| compound | system | method | remark | energy of the transition state relative to the gas-phase reactant [eV] |
|---|---|---|---|---|
| the reaction N2H4* → 2 NH2* on Ir(111) precovered with 7.8 F per nm² | 1.03 nm² cell | r2SCAN+rVV10//rev-vdW-DF2 | the same calculation in rev-vdW-DF2 missed its lab check on clean surfaces' barriers; any barrier to entering the layer is left out | -3.42 |
| surface reaction HCOOH* → HCO* + OH* on the (10-15) facet of Ru precovered with 1.2 1,3-CHD nm⁻² | 1.69 nm² cell, chd: 1,3-cyclohexadiene | RPBE//rev-vdW-DF2 | any barrier to entering the layer is left out | 0.08 |